DFT results

| Crystal | System | Theory | Remark | Lattice thermal conductivity at 300 K with defect scattering from force-constant changes only [W m⁻¹ K⁻¹] |
|---|---|---|---|---|
| beta-silicon carbide | Li_Si defect, defect charge -1, spin moment 2 μB, concentration 1·10²⁰ cm⁻³, neglecting scattering by free electrons and holes | PBEsol (partly with r²SCAN force constants) + T-matrix and Boltzmann transport | the same calculation in r2SCAN missed its lab check on dopants that give free carriers; the defect's scattering is probably a little low; leaves out scattering by the defect's spin or reorientation; may not be converged in the phonon mesh; rough, as its electronic state depends on the k-points; sensitive to a small gap between the defect's levels | 196 |